| Formula | Space group | Theory | Result |
|---|---|---|---|
| (1 0 0)-oriented orthorhombic cobalt diselenide surface | Pbca | r2SCAN meta-GGA | work function 4.84 eV |
| tetragonal scheelite BVO | I4$_{1}$/a | an optimally tuned hybrid (PBE-based, with a spin-orbit correction) | calculated excess of the least direct gap over the band gap, by the optimally tuned hybrid 0.08 eV |
| monoclinic In$_{2}$HfO$_{5}$ | P2$_{1}$/c | r2SCAN meta-GGA | volume 12.7 Å³ per atom |
| hexagonal Co$_{2}$GaF$_{7}$ | P6$_{3}$/mmc | r²SCAN+U | net moment 0.00 μB per atom |